Calculated properties

2-atom Rh cluster on bare hexagonal La$_{2}$O$_{3}$(0001), most stable structure located, not reacted with the substrate | HSE06+D3(BJ)//r²SCAN+rVV10 (remark: the same calculation in r2SCAN+rVV10 missed its lab check) | E$_{b}$/n relative to isolated adatoms (positive = attractive): 0.37 eV | binding energy of one atom to the rest of the adsorbed cluster, relative to an isolated adatom (positive if bound): 0.73 eV | binding energy per atom relative to free atoms (positive = bound): 2.51 eV
4-atom Zn nanocluster on a bare rutile TiO$_{2}$(110) support, most stable structure located, not reacted with the substrate | HSE06+D3(BJ)//r²SCAN+rVV10 (remark: the same calculation in r2SCAN+rVV10 missed its lab check; the program warned about an electronic state; depends on the slab's thickness; the flat form isn't level) | E$_{b}$/n relative to isolated adatoms (positive = attractive): 0.50 eV | binding energy per atom relative to free atoms (positive = bound): 0.82 eV | E_2 + E_2 − E$_{N}$ (adsorbed clusters, N the total number of atoms): 1.13 eV
6-atom Sn cluster on the clean TiSi$_{2}$ (C54) (001) surface, most stable structure located, not reacted with the substrate | r²SCAN+rVV10 (remark: this method missed its lab check; the thin slab distorts; the surface is metastable, as it has a lower form) | E$_{b}$/n relative to isolated adatoms (positive = attractive): -0.11 eV | binding energy per atom relative to free atoms (positive = bound): 4.00 eV | E_4 + E_2 − E$_{N}$ (adsorbed clusters, N the total number of atoms): 0.03 eV
4-atom Sb cluster on bare distorted cubic TaN(100), most stable structure located, not reacted with the substrate | r²SCAN+rVV10 (remark: this method missed its lab check; the slab's magnetism may be an artefact; a soft, vacancy-free slab, unlike the real crystal) | E$_{b}$/n relative to isolated adatoms (positive = attractive): 0.38 eV | binding energy of one atom to the rest of the adsorbed cluster, relative to an isolated adatom (positive if bound): 0.60 eV
Sn5 cluster on Ir(111), most stable structure located, not reacted with the substrate | r²SCAN+rVV10 (remark: this method missed its lab check) | E$_{b}$/n relative to isolated adatoms (positive = attractive): 0.03 eV | binding energy of one atom to the rest of the adsorbed cluster, relative to an isolated adatom (positive if bound): 0.03 eV | binding energy per atom relative to free atoms (positive = bound): 4.99 eV | E_3 + E_2 − E$_{N}$ (adsorbed clusters, N the total number of atoms): -0.06 eV
Au_6 on clean RuAl(110), most stable structure located, not reacted with the substrate | PBEsol (remark: the same calculation in r2SCAN+rVV10 missed its lab check; a larger cell may hold a lower, longer shape) | E$_{b}$/n relative to isolated adatoms (positive = attractive): 0.25 eV | binding energy of one atom to the rest of the adsorbed cluster, relative to an isolated adatom (positive if bound): 0.27 eV | E$_{form}$ per atom (vs. bulk metal): -0.14 eV | binding energy per atom relative to free atoms (positive = bound): 3.87 eV | E_4 + E_2 − E$_{N}$ (adsorbed clusters, N the total number of atoms): 0.34 eV | E_3 + E_3 − E$_{N}$ (adsorbed clusters, N the total number of atoms): 0.55 eV
a 5-atom Bi cluster on a free monolayer of MoS2, with one top S in 16 missing, lowest form found, unreacted with the surface | rev-vdW-DF2 (remark: the same calculation in r2SCAN+rVV10 missed its lab check; each separated part has a vacancy of its own) | E$_{b}$/n relative to isolated adatoms (positive = attractive): -0.55 eV | binding energy of one atom to the rest of the adsorbed cluster, relative to an isolated adatom (positive if bound): -0.38 eV | E_3 + E_2 − E$_{N}$ (adsorbed clusters, N the total number of atoms): 1.51 eV
Bi_4 on clean TiC(100), most stable structure located, not reacted with the substrate | PBEsol (remark: the same calculation in r2SCAN+rVV10 missed its lab check) | E$_{b}$/n relative to isolated adatoms (positive = attractive): 0.57 eV | binding energy of one atom to the rest of the adsorbed cluster, relative to an isolated adatom (positive if bound): 0.72 eV | binding energy per atom relative to free atoms (positive = bound): 3.22 eV | E_2 + E_2 − E$_{N}$ (adsorbed clusters, N the total number of atoms): 0.19 eV
Pd4 cluster on Rh(111), most stable structure located, not reacted with the substrate | RPBE (remark: the same calculation in r2SCAN+rVV10 missed its lab check; a larger cell may hold a lower, longer shape) | E$_{b}$/n relative to isolated adatoms (positive = attractive): 0.22 eV | binding energy of one atom to the rest of the adsorbed cluster, relative to an isolated adatom (positive if bound): 0.35 eV | binding energy per atom relative to free atoms (positive = bound): 2.91 eV | E_2 + E_2 − E$_{N}$ (adsorbed clusters, N the total number of atoms): 0.50 eV
Re_4/SiO$_{2}$(101) (α-cristobalite, 2.4 OSiMe3 nm⁻², 2.4 OH nm⁻²), most stable structure located, not reacted with the substrate | r²SCAN+rVV10 (remark: this method missed its lab check; an atom lies within the surface; may include a change of the surface itself; rests on an intact structure that is metastable against reacting with the surface) | E$_{b}$/n relative to isolated adatoms (positive = attractive): 3.17 eV | binding energy of one atom to the rest of the adsorbed cluster, relative to an isolated adatom (positive if bound): 5.18 eV
a 3-atom Sb cluster on hydroxylated α-Al2O3(0001), with 15.3 bridging OH per nm², lowest form found, unreacted with the surface | r²SCAN+rVV10 (remark: this method missed its lab check; the flat form isn't level) | E$_{b}$/n relative to isolated adatoms (positive = attractive): 1.60 eV | binding energy of one atom to the rest of the adsorbed cluster, relative to an isolated adatom (positive if bound): 2.30 eV | binding energy per atom relative to free atoms (positive = bound): 2.06 eV
a 3-atom Pt cluster on bare InP(110), lowest form found, including any reaction with the surface | PBEsol (remark: the same calculation in r2SCAN+rVV10 missed its lab check; an atom lies within the surface; may include a change of the surface itself; it reacts with the surface, and a lower structure may well be missing) | E$_{b}$/n relative to isolated adatoms (positive = attractive): 0.48 eV